[optB86b-vdW] parallel WS2 bilayer whose stacking order changes from AbA BcB to AbA CaC as one layer slides over the other, εxx = εyy = +4%, atomic planes listed from the bottom, A/B/C for anions and a/b/c for cations (remark: the same calculation in r2SCAN+rVV10 missed its lab check; sensitive to the choice of valence shells): domain wall width w_shear (FK model) = 3.72 nm
[optB86b-vdW] antiparallel BL PtSe2 in the AbC AcB → AbC BaC sliding transition, out-of-plane pressure of 8 GPa, stacking labeled bottom to top, anions in uppercase (remark: the same calculation in r2SCAN+rVV10 missed its lab check; sensitive to the choice of valence shells): domain wall width w_shear (FK model) = 1.50 nm
[LDA] α-In2Se3/α-In2Se3 bilayer (top layer fourfold side up, bottom layer fourfold side down) undergoing interlayer translation from AbBcA BaCcB to AbBcA CbAaC, εxx = εyy = +4%, atomic planes listed from the bottom, A/B/C for anions and a/b/c for cations (remark: the same calculation in r2SCAN+rVV10 missed its lab check; rough, as the gap is nearly or fully closed): domain wall width w_shear (FK model) = 2.62 nm
[LDA] an antiparallel bilayer of ZrSe2 sliding from AbC AcB to AbC BaC stacking, sites lettered from the bottom, anions in capitals (remark: the same calculation in r2SCAN+rVV10 missed its lab check; rough, as the gap is nearly or fully closed): domain wall width w_shear (FK model) = 4.50 nm
[r2SCAN+rVV10] parallel MoSe2 bilayer whose stacking order changes from AbA BcB to AbA CaC as one layer slides over the other, out-of-plane pressure of 0.5 GPa, stacking labeled bottom to top, anions in uppercase (remark: this method missed its lab check): domain wall width w_shear (FK model) = 3.70 nm
[rev-vdW-DF2] parallel-stacked bilayer H-MoTe2 sliding from AbA BcB to AbA CaC, εxx = εyy = +1%, atomic planes listed from the bottom, A/B/C for anions and a/b/c for cations (remark: the same calculation in r2SCAN+rVV10 missed its lab check; sensitive to the choice of valence shells): domain wall width w_shear (FK model) = 3.10 nm
[rev-vdW-DF2] parallel WSe2 bilayer whose stacking order changes from AbA BcB to AbA CaC as one layer slides over the other, εxx = εyy = -2%, atomic planes listed from the bottom, A/B/C for anions and a/b/c for cations (remark: the same calculation in r2SCAN+rVV10 missed its lab check; sensitive to the choice of valence shells): domain wall width w_shear (FK model) = 4.46 nm
[r2SCAN+rVV10] parallel-aligned BN homobilayer undergoing in-plane interlayer translation from Ab Bc to Ab Ca registry, εxx = εyy = +2%, atomic planes listed from the bottom, A/B/C for anions and a/b/c for cations (remark: this method missed its lab check): domain wall width w_shear (FK model) = 6.58 nm
[r2SCAN+rVV10] a parallel bilayer of InSe sliding from AbbA BccB to AbbA CaaC stacking, at -2% biaxial strain, sites lettered from the bottom, anions in capitals (remark: this method missed its lab check): domain wall width w_shear (FK model) = 3.85 nm
[rev-vdW-DF2] parallel MoS2 bilayer whose stacking order changes from AbA BcB to AbA CaC as one layer slides over the other, out-of-plane pressure of 0.5 GPa, stacking labeled bottom to top, anions in uppercase (remark: the same calculation in r2SCAN+rVV10 missed its lab check; sensitive to the choice of valence shells): domain wall width w_shear (FK model) = 3.51 nm